Calculated properties

compound; symmetry; case; experiment; method; remark; result
Pd2Au8Ag; C2/m; (110) surface, 7.8 Å film; -; HISS; -; work function Φ 5.0 eV
Al₂InBAs₄; #160; -; -; PET-OMAD-S (machine-learned potential); -; bulk elastic modulus 70 GPa
Pd₅NiPt₂Ge₄Si₄; #107; -; -; PBEsol; -; E_form -0.5 eV per atom
Ni₉Hf₂Mg; #123; Hf-site Zr, 1 in 8; -; SCAN+rVV10; doubtful: it includes the strain energy of another functional's geometry; energy of substitution 0.4 eV
IrLaGeN (1 0 0) surface; #129; 8.1 Å film; -; r2SCAN; -; mean density of states in a window of roughly ±0.2 eV centred on E_F 0.248 states/eV per atom
Cu₂Sb₂Se₅; #12; two-dimensional (2D) nanosheet, 2 layers; -; vdW-DF2; -; theoretical bandgap 0.0 eV
Ba₂GeTe₄; #11; -; -; r2SCAN; -; E_form -1.2 eV per atom
In5Ga2P3Sb4; Cm; neutral In interstitial, 42-atom cell; -; r2SCAN+D3(BJ); doubtful; "net spin magnetisation per cell 0.065 μB; maximum site-projected spin moment 0.010 μB"
ordered Cd₀.₈Hg₀.₂S₀.₈Se₀.₂ (0 1 0) surface; #8; 6.2 Å film; -; r2SCAN+rVV10; -; valence band maximum below the vacuum level 6.0 eV
InAg₈ (0 0 1) surface; #139; 8.3 Å film; -; PBEsol; -; mean density of states in a window of roughly ±0.2 eV centred on E_F 0.373 states/eV per atom
stibnite antimony trisulfide; -; S-site Ge (2-fold site), 1 in 24; undoped Sb2S3 (antimonite, Pnma): band gap 1.7 eV; evGW@r2SCAN; -; "theoretical maximum bandgap in the neighbourhood of the Fermi energy 1.327 eV; theoretical E_gap (HOMO-LUMO) 1.327 eV"
IrRu₃ (1 0 0) surface; #59; 8.5 Å film; -; MS-B86bl; -; work function Φ 5.1 eV
ordered InAs₀.₄Sb₀.₆; #12; neutral antisite Sb on the In sublattice (site 3 of 3), 30-atom cell, from the pure elements; -; LDA; doubtful: it includes the strain energy of another functional's geometry; formation energy 0.2 eV
ordered CsPbI₀.₇₅Cl₂.₂₅; #6; -; -; PBEsol; -; average volume per atom 36 Å³ per atom
Hg₃BeTe₂S₂; #38; -; -; PBEsol; -; average volume per atom 27 Å³ per atom
Al₂GaN₂As; #1; neutral antisite Al on the As sublattice (site 2 of 2), 24-atom cell, from the pure elements; -; optB88-vdW; doubtful: it includes the strain energy of another functional's geometry; formation energy 2.6 eV
Bi₂MnS₄; #141; Bi-site Cd, 1 in 8; -; rMS-RPBEl; -; "theoretical maximum bandgap in the neighbourhood of the Fermi energy 1.473 eV; theoretical E_gap (HOMO-LUMO) 0.000 eV"
lisiguangite (BiPtCuS₃); -; (0 0 1)-oriented surface, 18.7 Å film; -; HSE06; -; valence band maximum below the vacuum level 5.5 eV
Bi₂Zn₂Ba; #164; Zn-site Li, 1 in 12; -; rev-vdW-DF2; -; mean density of states in a window of roughly ±0.4 eV centred on E_F 0.224 states/eV per atom
InAg₈Au₂ (0 0 1) surface; #12; 12.5 Å film; -; HISS; doubtful: it includes the strain energy of another functional's geometry; surface energy σ 1.1 J/m2
SrAs (112̄0) surface; #187; 7.2 Å film; -; r2SCAN; doubtful; mean density of states in a window of roughly ±0.2 eV centred on E_F 0.443 states/eV per atom
In₂CuAgTe₂S₂; #42; -; -; N12; -; energy of mixing ΔE_mix (reference states: AgCuIn₂S₄ and AgCuIn₂Te₄, both in space group I4̄2m) 44.05 meV/atom
ZrHf₅C₃N₃; #156; neutral Hf vacancy defect (site 1 of 5), 36-atom cell; -; PBEsol; -; mean density of states in a window of roughly ±0.4 eV centred on E_F 0.201 states/eV per atom
Ag₂YSi₂; #139; neutral antisite Si on the Ag sublattice, 25-atom cell, from the pure elements; -; optB88-vdW; doubtful: it includes the strain energy of another functional's geometry; formation energy 1.3 eV
OsGe; #198; -; -; HSEsol; -; theoretical bandgap 0.9 eV
Co₈TaTi₃; #160; neutral Co vacancy defect (site 1 of 4), 36-atom cell; -; PBEsol; -; "mean density of states in a window of roughly ±0.4 eV centred on E_F 1.346 states/eV per atom; net spin magnetisation per cell 0.000 μB; maximum site-projected spin moment 0.000 μB"
Mg2CdZnSe4; Cm; (010) surface, 6.3 Å film; -; HISS; doubtful: it includes the strain energy of another functional's geometry; surface energy σ 0.4 J/m2
Pt₃TaMg₂ (1 1 0) surface; #123; 8.1 Å film; -; HISS; -; mean density of states in a window of roughly ±0.2 eV centred on E_F 0.458 states/eV per atom
NbSr₂O₄; #139; Nb-site Zr, 1 in 5; -; PBEsol; -; mean density of states in a window of roughly ±0.4 eV centred on E_F 0.300 states/eV per atom
TiSn3SSe7; P3m1; Sc substituting for Ti, 1 in 4; -; BEEF-vdW; doubtful: the moment doesn't fit the electron count, so bands are partly filled on this k-mesh; theoretical E_gap (HOMO-LUMO) 0.000 eV
Hf6CN2; P-31m; -; -; PBEsol; -; mean density of states in a window of roughly ±0.2 eV centred on E_F 0.867 states/eV per atom
GaAu₅CaGe; #44; -; -; rev-vdW-DF2; -; mean density of states in a window of roughly ±0.4 eV centred on E_F 0.368 states/eV per atom